Computed values

Compound; Space group; Case; Functional; Density of states within about 0.2 eV of the Fermi level [states/eV per atom]; Mean Fermi velocity [10⁵ m/s]; Drude plasma energy (mean over directions) [eV]; Drude plasma energy (in the basal plane) [eV]; Drude plasma energy (along c) [eV]; Resistivity times mean free path, ρλ (mean over directions) [10⁻¹⁶ Ω m²]
ScZn2Sb; I4/mmm; lattice fixed to that of ScAu2Sb; DFT-r2SCAN; 0.638; 5.952; 6.257; 5.868; 6.970; 9.239